Calculated properties

Q: What does DFT (r2SCAN) give for Fe6Mn2H (space group Fm-3m, #225)?
A: The ρ is 7.69 g/cc, the decomposition energy (negative if stable) is 105 meV/atom, the cohesive energy per atom is 4.00 eV/atom and the D(E_F) is 0.42 per eV per atom.

Task: estimate the r²SCAN+rVV10 result for SnMgLa2Te6 (space group P63/mmc, #194).
Answer: ρ 5.48 g/cc, decomposition energy (negative if stable) 220 meV/atom and cohesive energy per atom 3.90 eV/atom

Task: estimate the DFT (r2SCAN) result for Ti2GeO2 (space group P1, #1).
Answer: ρ 5.48 g/cc, decomposition energy (negative if stable) 82 meV/atom, cohesive energy per atom 6.00 eV/atom and D(E_F) 0.28 per eV per atom

Q: What does DFT (r2SCAN) give for BaSiBi (space group Cmcm, #63)?
A: The ρ is 6.16 g/cc, the decomposition energy (negative if stable) is 255 meV/atom, the cohesive energy per atom is 3.47 eV/atom and the D(E_F) is 0.70 per eV per atom.

Q: What does r²SCAN+rVV10 give for TaSiN2H (space group P3m1, #156)?
A: The ρ is 7.41 g/cc, the decomposition energy (negative if stable) is 215 meV/atom and the cohesive energy per atom is 5.87 eV/atom.

Q: What does r²SCAN+rVV10 give for SnScSbS5 (space group P21/m, #11)?
A: The ρ is 3.90 g/cc, the decomposition energy (negative if stable) is 23 meV/atom and the cohesive energy per atom is 4.20 eV/atom.

Task: estimate the DFT (r2SCAN) result for Ga7Ge2 (space group Amm2, #38).
Answer: ρ 5.45 g/cc, decomposition energy (negative if stable) 46 meV/atom, cohesive energy per atom 3.02 eV/atom and D(E_F) 0.18 per eV per atom

Q: What does r²SCAN+U give for CoZnCa3O6 (space group Cmcm, #63)?
A: The ρ is 4.24 g/cc and the decomposition energy (negative if stable) is 99 meV/atom.

Task: estimate the r²SCAN+rVV10 result for MgZn2Be2Te5 (space group P2221).
Answer: ρ 5.06 g/cc, decomposition energy (negative if stable) 22 meV/atom and cohesive energy per atom 3.13 eV/atom

Q: What does DFT (r2SCAN) give for AlGaFe2 (space group I4/mmm, #139)?
A: The ρ is 6.73 g/cc, the cohesive energy per atom is 4.05 eV/atom and the D(E_F) is 0.381 per eV per atom.

Q: What does r²SCAN+rVV10 give for BiPd4Mg3ScTe3 (space group P-43m, #215)?
A: The ρ is 7.29 g/cc, the decomposition energy (negative if stable) is 88 meV/atom, the cohesive energy per atom is 3.89 eV/atom and the D(E_F) is 0.03 per eV per atom.

Q: What does DFT (r2SCAN) give for Zn2Ba3O5 (space group C2/m, #12)?
A: The ρ is 5.81 g/cc, the decomposition energy (negative if stable) is 42 meV/atom and the cohesive energy per atom is 4.66 eV/atom.

Q: What does rev-vdW-DF2 give for chlorine trifluoride (ClF3) (space group Cmc21, #36)?
A: The ρ is 2.51 g/cc and the decomposition energy (negative if stable) is 9 meV/atom.
When ClF3 (solid, Pnma) is measured, the density is 2.53 g/cm³ (153 K).

Task: estimate the DFT (r2SCAN) result for CoFe3Ta2 (space group R-3m, #166).
Answer: ρ 12.39 g/cc, decomposition energy (negative if stable) 55 meV/atom, cohesive energy per atom 5.85 eV/atom and D(E_F) 0.66 per eV per atom

Task: estimate the DFT (r2SCAN) result for Co2MnW (space group P3m1, #156).
Answer: ρ 11.93 g/cc, decomposition energy (negative if stable) 200 meV/atom, cohesive energy per atom 5.08 eV/atom and D(E_F) 0.93 per eV per atom

Task: estimate the r²SCAN+U+rVV10 result for CrSnF7 (space group C2/c).
Answer: ρ 4.77 g/cc and decomposition energy (negative if stable) 9 meV/atom

Task: estimate the r²SCAN+U+rVV10 result for Cr(CO2)(C2O4) (space group Cmcm).
Answer: ρ 1.91 g/cc and decomposition energy (negative if stable) 254 meV/atom

Q: What does r²SCAN+rVV10 give for orthorhombic SnCu3S4?
A: The ρ is 4.79 g/cc, the cohesive energy per atom is 3.95 eV/atom and the D(E_F) is 0.423 per eV per atom.
Experimentally, SnCu3S4 (kuramite, I-42m) has a density of 4.56 g/cm³.

Q: What does r²SCAN+U give for Cr3Mg2Cu2Li3O10 (space group C2/m, #12)?
A: The ρ is 4.70 g/cc and the decomposition energy (negative if stable) is 49 meV/atom.

Q: What does r²SCAN+rVV10 give for GeAs2Se5 (space group P1, #1) (nonmagnetic calculation)?
A: The ρ is 4.22 g/cc and the cohesive energy per atom is 3.10 eV/atom.

Q: What does r²SCAN+rVV10 give for Zn2In2Se5 (space group P3m1)?
A: The ρ is 5.61 g/cc and the cohesive energy per atom is 3.16 eV/atom.

Task: estimate the DFT (r2SCAN) result for Ni3EuSm4C (space group Pmmn, #59).
Answer: ρ 7.68 g/cc, decomposition energy (negative if stable) 40 meV/atom and D(E_F) 0.60 per eV per atom

Q: What does DFT (r2SCAN) give for Ga2PtPd3Sc2 (space group Pmc21, #26)?
A: The ρ is 9.08 g/cc, the decomposition energy (negative if stable) is 25 meV/atom, the cohesive energy per atom is 4.90 eV/atom and the D(E_F) is 0.63 per eV per atom.

Q: What does DFT (r2SCAN) give for Be2Fe10Sc5Y (space group Imm2, #44)?
A: The ρ is 5.61 g/cc, the decomposition energy (negative if stable) is 75 meV/atom, the cohesive energy per atom is 4.45 eV/atom and the D(E_F) is 0.54 per eV per atom.

Task: estimate the r²SCAN+U result for TiLa3O6 (space group F-43m, #216).
Answer: ρ 4.66 g/cc, decomposition energy (negative if stable) 353 meV/atom and D(E_F) 0.64 per eV per atom

Task: estimate the r²SCAN+U result for CuTiO2 (space group C2/m).
Answer: ρ 4.96 g/cc and decomposition energy (negative if stable) 284 meV/atom

Q: What does DFT (r2SCAN) give for Al5CoFe2 (space group P4/mmm, #123)?
A: The ρ is 5.16 g/cc, the decomposition energy (negative if stable) is 39 meV/atom, the cohesive energy per atom is 4.29 eV/atom and the D(E_F) is 0.24 per eV per atom.

Task: estimate the DFT (r2SCAN) result for RuMg (space group P21, #4).
Answer: ρ 6.52 g/cc, decomposition energy (negative if stable) 49 meV/atom, cohesive energy per atom 4.07 eV/atom and D(E_F) 0.53 per eV per atom

Q: What does DFT (r2SCAN) give for Nb3Li2O3 (space group Pmma, #51)?
A: The ρ is 6.40 g/cc, the decomposition energy (negative if stable) is 562 meV/atom, the cohesive energy per atom is 5.30 eV/atom and the D(E_F) is 0.36 per eV per atom.

Task: estimate the DFT (r2SCAN) result for Sc2MnBaS5 (space group Amm2, #38).
Answer: ρ 3.61 g/cc, decomposition energy (negative if stable) 17 meV/atom and cohesive energy per atom 5.15 eV/atom

Task: estimate the r²SCAN+rVV10 result for IrBi2O5 (space group C2/c, #15).
Answer: ρ 10.42 g/cc, decomposition energy (negative if stable) 84 meV/atom and cohesive energy per atom 4.50 eV/atom

Q: What does DFT (r2SCAN) give for wolframite-type magnesium molybdate?
A: The ρ is 4.69 g/cc and the cohesive energy per atom is 5.60 eV/atom.